Relaxed structures from a DFT study of Pt(MeCp)Me3 adsorbed on bare GaAs(110)

They can include metastable forms and reference structures, such as a clean host or a free molecule. Learned potentials proposed many of the starting structures, and made any amorphous part.

A slab (As30C9Ga30H16Pt), relaxed in r2SCAN+rVV10 with the first 24 atoms held:
86
Lattice="11.9803 0 0 0 11.2952 0 0 0 29" pbc="T T F"
As 1.997 1.584 5
As 5.99 1.583 5.001
As 9.984 1.584 5
As 1.997 7.231 5
As 5.99 7.231 5
As 9.984 7.231 5
Ga 0 0.397 5.671
Ga 3.993 0.396 5.671
Ga 7.987 0.396 5.671
Ga 0 6.044 5.671
Ga 3.993 6.044 5.671
Ga 7.987 6.044 5.671
Ga 1.996 2.787 7.159
Ga 5.99 2.787 7.159
Ga 9.984 2.787 7.159
As 0 4.211 7.239
As 3.993 4.21 7.239
As 7.987 4.21 7.239
Ga 1.997 8.434 7.158
Ga 5.99 8.434 7.159
Ga 9.984 8.434 7.158
As 0 9.858 7.238
As 3.994 9.858 7.238
As 7.987 9.858 7.238
As 1.993 1.416 9.216
As 5.995 1.412 9.225
As 9.974 1.406 9.217
Ga 4.005 5.667 9.215
Ga 7.991 5.658 9.229
Ga 11.971 5.66 9.216
As 1.996 7.086 9.24
As 5.996 7.099 9.239
As 9.985 7.099 9.24
Ga 3.99 11.283 9.244
Ga 7.987 11.269 9.242
Ga 11.978 11.275 9.255
As 11.948 4.136 11.137
As 3.999 4.178 11.155
As 7.997 4.204 11.203
Ga 9.96 2.718 11.299
Ga 1.99 2.761 11.28
Ga 6.006 2.78 11.278
Ga 1.962 8.491 11.28
Ga 5.985 8.459 11.312
Ga 10.028 8.467 11.311
As 0.005 9.944 11.299
As 3.986 9.888 11.28
As 7.999 9.863 11.268
Ga 11.872 5.896 12.726
Ga 8.019 0.429 12.824
Ga 3.985 0.489 12.812
Ga 4.081 5.936 12.762
Ga 7.976 6.017 12.782
Ga 0.054 0.253 13.2
As 1.965 7.001 13.288
As 6.015 1.622 13.457
As 9.998 1.616 13.474
As 2.022 1.709 13.455
As 5.987 7.215 13.472
As 9.984 7.186 13.455
H 2.254 9.654 14.049
H 11.443 9.49 14.523
C 1.662 9.876 14.93
C 0.218 10.199 14.868
H 1.266 5.084 15.412
H 4.272 10.203 15.557
Pt 1.532 7.73 15.703
H 11.757 5.872 16.02
H 3.502 6.03 15.955
C 2.215 10.656 15.966
C 11.954 11.033 16.008
C 0.866 5.819 16.115
H 4.04 7.734 16.09
H 3.995 0.518 16.243
H 10.974 0.07 16.323
C 3.667 10.771 16.269
C 3.292 7.002 16.399
C 1.17 0.037 16.634
H 1.121 5.511 17.129
H 3.891 10.39 17.271
H 1.293 0.684 17.492
H 3.249 6.916 17.484
H 0.112 8.874 17.545
C 1.003 8.246 17.626
H 1.796 8.824 18.103
H 0.782 7.364 18.227

A slab (As30C9Ga30H16Pt), relaxed in r2SCAN+rVV10 with the first 24 atoms held:
86
Lattice="11.9803 0 0 0 11.2952 0 0 0 29" pbc="T T F"
As 1.997 1.584 5
As 5.99 1.583 5.001
As 9.984 1.584 5
As 1.997 7.231 5
As 5.99 7.231 5
As 9.984 7.231 5
Ga 0 0.397 5.671
Ga 3.993 0.396 5.671
Ga 7.987 0.396 5.671
Ga 0 6.044 5.671
Ga 3.993 6.044 5.671
Ga 7.987 6.044 5.671
Ga 1.996 2.787 7.159
Ga 5.99 2.787 7.159
Ga 9.984 2.787 7.159
As 0 4.211 7.239
As 3.993 4.21 7.239
As 7.987 4.21 7.239
Ga 1.997 8.434 7.158
Ga 5.99 8.434 7.159
Ga 9.984 8.434 7.158
As 0 9.858 7.238
As 3.994 9.858 7.238
As 7.987 9.858 7.238
Ga 3.99 0.009 9.225
As 1.989 1.429 9.232
As 5.997 1.427 9.237
As 9.986 1.418 9.22
Ga -0.001 5.638 9.237
Ga 3.989 5.654 9.223
Ga 7.995 5.656 9.217
As 1.991 7.082 9.232
As 5.988 7.081 9.225
As 9.991 7.081 9.23
Ga 11.978 11.281 9.237
Ga 7.994 11.278 9.264
As 3.986 4.209 11.206
As 8.028 4.204 11.185
As 11.966 4.197 11.23
As 3.994 9.87 11.211
As 11.971 9.851 11.238
Ga 9.986 2.727 11.307
Ga 1.989 2.788 11.298
Ga 6.013 2.836 11.266
Ga 1.997 8.444 11.299
Ga 9.964 8.431 11.302
Ga 6.01 8.453 11.28
As 7.993 9.875 11.269
Ga 3.912 0.377 12.819
Ga 11.938 0.395 12.802
Ga 0.011 6.035 12.792
Ga 3.99 6.039 12.766
Ga 8.02 6.018 12.763
Ga 7.975 0.094 13.203
As 6.002 1.501 13.32
As 6.007 7.196 13.389
As 1.95 1.594 13.474
As 9.948 1.56 13.459
As 2.008 7.231 13.462
As 9.995 7.217 13.469
H 6.9 4.393 14.107
H 4.755 9.834 14.243
H 4.46 3.805 14.352
H 7.734 9.29 14.645
H 8.34 3.772 14.998
C 7.3 4.099 15.079
C 7.508 10.249 15.103
C 4.907 9.939 15.326
C 4.653 3.64 15.413
C 6.213 10.563 15.648
Pt 6.282 2.432 15.674
H 4.84 8.914 15.704
H 9.539 10.964 15.729
H 3.816 3.09 15.849
H 7.197 4.918 15.79
H 4.081 10.513 15.752
C 8.467 11.034 15.838
H 4.79 4.593 15.923
C 6.383 0.274 16.607
C 7.796 0.579 16.711
H 5.62 0.536 17.331
H 8.261 1.22 17.442
C 6.49 3.17 17.606
H 5.852 4.043 17.746
H 7.528 3.469 17.767
H 6.223 2.411 18.343

A slab (As30C9Ga30H16Pt), relaxed in r2SCAN+rVV10 with the first 24 atoms held:
86
Lattice="11.9803 0 0 0 11.2952 0 0 0 29" pbc="T T F"
As 1.997 1.584 5
As 5.99 1.583 5.001
As 9.984 1.584 5
As 1.997 7.231 5
As 5.99 7.231 5
As 9.984 7.231 5
Ga 0 0.397 5.671
Ga 3.993 0.396 5.671
Ga 7.987 0.396 5.671
Ga 0 6.044 5.671
Ga 3.993 6.044 5.671
Ga 7.987 6.044 5.671
Ga 1.996 2.787 7.159
Ga 5.99 2.787 7.159
Ga 9.984 2.787 7.159
As 0 4.211 7.239
As 3.993 4.21 7.239
As 7.987 4.21 7.239
Ga 1.997 8.434 7.158
Ga 5.99 8.434 7.159
Ga 9.984 8.434 7.158
As 0 9.858 7.238
As 3.994 9.858 7.238
As 7.987 9.858 7.238
Ga 7.99 0.009 9.225
As 1.994 1.418 9.22
As 5.983 1.427 9.236
As 9.991 1.429 9.232
Ga 0.001 5.638 9.237
Ga 3.986 5.655 9.217
Ga 7.992 5.654 9.223
As 1.99 7.081 9.229
As 5.992 7.08 9.224
As 9.989 7.082 9.232
Ga 0.002 11.282 9.236
Ga 3.986 11.278 9.263
As 0.014 4.198 11.23
As 3.952 4.205 11.185
As 7.994 4.209 11.207
As 0.01 9.851 11.238
As 7.987 9.87 11.211
Ga 1.995 2.728 11.306
Ga 5.967 2.837 11.266
Ga 9.992 2.788 11.298
Ga 2.016 8.43 11.302
Ga 9.983 8.444 11.299
Ga 5.971 8.454 11.279
As 3.987 9.874 11.267
Ga 0.042 0.395 12.801
Ga 8.068 0.377 12.819
Ga 3.961 6.018 12.764
Ga 7.991 6.04 12.766
Ga 11.969 6.035 12.793
Ga 4.004 0.093 13.201
As 5.977 1.5 13.318
As 5.973 7.198 13.388
As 2.032 1.56 13.458
As 10.03 1.594 13.474
As 1.986 7.218 13.469
As 9.973 7.232 13.462
H 5.105 4.404 14.106
H 7.223 9.836 14.245
H 7.537 3.784 14.36
H 4.246 9.288 14.641
H 3.647 3.775 14.962
C 4.686 4.102 15.067
C 4.47 10.247 15.1
C 7.07 9.942 15.328
C 7.328 3.632 15.421
C 5.762 10.564 15.648
Pt 5.691 2.431 15.671
H 7.138 8.917 15.706
H 2.436 10.959 15.723
H 4.773 4.916 15.786
H 7.894 10.518 15.754
C 3.508 11.03 15.834
H 8.155 3.083 15.876
H 7.187 4.591 15.919
C 5.589 0.275 16.606
C 4.176 0.577 16.707
H 6.35 0.538 17.332
H 3.709 1.219 17.437
C 5.474 3.172 17.601
H 6.111 4.046 17.744
H 4.435 3.47 17.755
H 5.737 2.414 18.341

A slab (As30C9Ga30H16Pt), relaxed in r2SCAN+rVV10 with the first 24 atoms held:
86
Lattice="11.9803 0 0 0 11.2952 0 0 0 29" pbc="T T F"
As 1.997 1.584 5
As 5.99 1.583 5.001
As 9.984 1.584 5
As 1.997 7.231 5
As 5.99 7.231 5
As 9.984 7.231 5
Ga 0 0.397 5.671
Ga 3.993 0.396 5.671
Ga 7.987 0.396 5.671
Ga 0 6.044 5.671
Ga 3.993 6.044 5.671
Ga 7.987 6.044 5.671
Ga 1.996 2.787 7.159
Ga 5.99 2.787 7.159
Ga 9.984 2.787 7.159
As 0 4.211 7.239
As 3.993 4.21 7.239
As 7.987 4.21 7.239
Ga 1.997 8.434 7.158
Ga 5.99 8.434 7.159
Ga 9.984 8.434 7.158
As 0 9.858 7.238
As 3.994 9.858 7.238
As 7.987 9.858 7.238
As 1.993 1.42 9.229
As 5.992 1.423 9.223
As 9.984 1.419 9.223
Ga 0 5.655 9.23
Ga 3.989 5.655 9.223
Ga 7.99 5.651 9.226
As 1.996 7.091 9.234
As 5.991 7.082 9.229
As 9.982 7.089 9.237
Ga 3.996 11.286 9.239
Ga 11.978 11.282 9.236
Ga 7.985 11.281 9.251
As 3.99 4.194 11.189
As 7.999 4.186 11.194
As 11.976 4.209 11.212
As 11.972 9.858 11.243
Ga 1.99 2.787 11.286
Ga 5.994 2.78 11.283
Ga 9.992 2.763 11.289
Ga 1.998 8.447 11.308
Ga 6.007 8.435 11.3
Ga 9.957 8.45 11.31
As 4.003 9.863 11.252
As 7.975 9.894 11.271
Ga 4 0.432 12.796
Ga 11.971 0.413 12.796
Ga 0.009 6.033 12.784
Ga 3.975 6.007 12.757
Ga 8 5.997 12.766
Ga 7.955 0.297 13.042
As 9.987 1.609 13.447
As 5.969 1.656 13.449
As 5.988 7.153 13.42
As 1.99 1.598 13.457
As 2.005 7.218 13.461
As 9.98 7.2 13.457
H 8.374 9.411 14.492
H 5.696 9.508 14.884
C 7.836 10.178 15.041
C 6.425 10.143 15.367
H 9.484 0.048 16.026
C 8.432 11.112 15.964
H 4.479 1.111 16.428
H 7.706 6.954 16.42
C 6.156 11.097 16.365
C 7.413 0.4 16.739
H 4.076 10.704 16.669
C 4.815 0.179 16.892
H 6.026 7.303 16.901
C 7.073 7.404 17.188
Pt 7.54 9.401 17.278
H 9.993 8.553 17.385
H 7.541 1.187 17.467
H 4.838 0.335 17.971
H 7.243 6.902 18.14
C 9.284 8.799 18.179
H 9.139 7.924 18.81
H 9.676 9.619 18.783
H 5.633 9.146 19.03
C 6.702 9.332 19.144
H 6.867 10.302 19.615
H 7.144 8.551 19.759

A slab (As30C9Ga30H16Pt), relaxed in r2SCAN+rVV10 with the first 24 atoms held:
86
Lattice="11.9803 0 0 0 11.2952 0 0 0 29" pbc="T T F"
As 1.997 1.584 5
As 5.99 1.583 5.001
As 9.984 1.584 5
As 1.997 7.231 5
As 5.99 7.231 5
As 9.984 7.231 5
Ga 0 0.397 5.671
Ga 3.993 0.396 5.671
Ga 7.987 0.396 5.671
Ga 0 6.044 5.671
Ga 3.993 6.044 5.671
Ga 7.987 6.044 5.671
Ga 1.996 2.787 7.159
Ga 5.99 2.787 7.159
Ga 9.984 2.787 7.159
As 0 4.211 7.239
As 3.993 4.21 7.239
As 7.987 4.21 7.239
Ga 1.997 8.434 7.158
Ga 5.99 8.434 7.159
Ga 9.984 8.434 7.158
As 0 9.858 7.238
As 3.994 9.858 7.238
As 7.987 9.858 7.238
Ga 3.996 0.002 9.226
Ga 7.989 0.008 9.228
Ga 11.978 0.006 9.224
As 1.998 1.435 9.229
As 5.989 1.441 9.237
As 9.985 1.443 9.234
Ga 0.003 5.639 9.24
Ga 7.985 5.635 9.236
As 1.999 7.071 9.225
As 5.991 7.066 9.222
As 9.982 7.068 9.229
Ga 3.993 5.634 9.25
As 7.98 4.211 11.244
As 0 9.841 11.192
As 4.005 9.833 11.196
As 7.985 9.857 11.21
Ga 2.015 2.789 11.299
Ga 5.966 2.801 11.309
Ga 9.987 2.8 11.308
As 0.011 4.216 11.252
As 3.985 4.246 11.268
Ga 2.002 8.424 11.29
Ga 6.001 8.414 11.286
Ga 9.98 8.435 11.287
Ga 4.007 0.351 12.766
Ga 7.999 0.385 12.782
Ga 11.964 0.361 12.758
Ga 0.009 6.076 12.799
Ga 7.981 6.063 12.794
Ga 3.971 5.941 13.042
As 1.996 1.51 13.421
As 5.998 7.261 13.443
As 5.99 1.55 13.456
As 9.993 1.572 13.461
As 9.981 7.247 13.457
As 1.981 7.295 13.457
H 4.398 3.746 14.451
H 1.734 3.873 14.922
C 3.886 4.512 15.026
C 2.486 4.49 15.393
C 4.524 5.424 15.945
H 5.58 5.639 15.979
H 3.784 1.272 16.355
C 2.26 5.431 16.414
H 0.602 6.757 16.544
H 0.187 5.057 16.78
C 3.535 6.007 16.76
H 2.122 1.619 16.899
C 0.942 5.816 16.987
C 3.179 1.711 17.151
H 6.103 2.824 17.264
Pt 3.658 3.705 17.257
H 3.697 6.781 17.495
H 3.381 1.193 18.088
C 5.429 3.078 18.086
H 1.001 5.961 18.067
H 5.298 2.204 18.721
H 5.855 3.892 18.675
H 1.809 3.439 19.068
C 2.884 3.608 19.149
H 3.08 4.565 19.634
H 3.336 2.808 19.732

A slab (As30C9Ga30H16Pt), relaxed in r2SCAN+rVV10 with the first 24 atoms held:
86
Lattice="11.9803 0 0 0 11.2952 0 0 0 29" pbc="T T F"
As 1.997 1.584 5
As 5.99 1.583 5.001
As 9.984 1.584 5
As 1.997 7.231 5
As 5.99 7.231 5
As 9.984 7.231 5
Ga 0 0.397 5.671
Ga 3.993 0.396 5.671
Ga 7.987 0.396 5.671
Ga 0 6.044 5.671
Ga 3.993 6.044 5.671
Ga 7.987 6.044 5.671
Ga 1.996 2.787 7.159
Ga 5.99 2.787 7.159
Ga 9.984 2.787 7.159
As 0 4.211 7.239
As 3.993 4.21 7.239
As 7.987 4.21 7.239
Ga 1.997 8.434 7.158
Ga 5.99 8.434 7.159
Ga 9.984 8.434 7.158
As 0 9.858 7.238
As 3.994 9.858 7.238
As 7.987 9.858 7.238
Ga 0.003 0.034 9.192
As 2.023 1.431 9.219
As 9.956 1.423 9.214
Ga 3.996 5.645 9.241
Ga 7.991 5.644 9.248
Ga 11.978 5.639 9.235
As 1.996 7.067 9.229
As 5.992 7.071 9.235
As 9.988 7.073 9.232
Ga 4.008 11.284 9.241
Ga 7.972 11.279 9.237
As 5.993 1.456 9.258
As 0.011 9.895 11.144
As 11.968 4.146 11.151
As 3.98 9.824 11.232
As 8.006 9.813 11.219
Ga 2.007 2.788 11.28
Ga 5.999 2.847 11.333
Ga 9.968 2.764 11.28
As 3.982 4.264 11.274
As 8.013 4.273 11.293
Ga 1.948 8.423 11.289
Ga 5.992 8.422 11.301
Ga 10.052 8.432 11.295
Ga 0.011 0.356 12.793
Ga 4.013 0.387 12.762
Ga 7.973 0.364 12.753
Ga 3.988 6.082 12.904
Ga 8.02 6.095 12.935
Ga 11.927 5.568 13.089
As 9.964 1.533 13.411
As 2.02 1.568 13.416
As 1.829 7.122 13.373
As 10.148 7.206 13.422
As 5.999 1.57 13.454
As 5.992 7.296 13.527
H 1.018 9.939 14.064
H 11.189 10.093 14.297
H 0.113 3.368 14.396
C 11.757 4.3 14.838
C 0.178 9.872 14.758
H 9.523 4.038 14.933
H 2.515 4.368 14.897
C 10.406 4.51 15.341
Pt 0.082 7.91 15.365
H 0.344 10.539 15.603
C 0.649 5.043 15.699
C 2.11 4.802 15.814
H 2.672 5.702 16.068
H 2.313 9.043 16.138
C 10.451 5.435 16.339
H 9.673 8.31 16.351
C 11.829 5.848 16.541
H 2.285 4.068 16.608
C 1.591 8.417 16.66
C 10.66 8.563 16.733
H 9.601 5.848 16.863
H 10.743 9.642 16.859
H 2.08 7.509 17.01
H 0.221 6.264 17.467
H 1.17 8.961 17.507
H 10.83 8.072 17.691

The free adsorbate (C9H16Pt), relaxed in r2SCAN+rVV10:
26
C9H16Pt
Pt -0.338 -0.366 0.127
C -0.349 1.96 0.295
C 0.628 1.619 -0.679
C 2.088 1.906 -0.6
C -0.045 0.967 -1.758
C -1.441 0.937 -1.453
C -1.633 1.542 -0.19
H -0.154 2.471 1.226
H 2.675 1.101 -1.044
H 2.41 2.033 0.433
H 2.325 2.826 -1.139
H 0.42 0.604 -2.662
H -2.213 0.503 -2.069
H -2.576 1.669 0.318
C -0.987 -2.215 -0.502
H -2.061 -2.298 -0.326
H -0.478 -3.02 0.027
H -0.785 -2.308 -1.57
C -0.958 -0.979 1.993
H -2.014 -0.73 2.11
H -0.374 -0.461 2.755
H -0.833 -2.054 2.122
C 1.43 -1.308 0.588
H 2.071 -0.595 1.111
H 1.277 -2.178 1.225
H 1.916 -1.626 -0.337
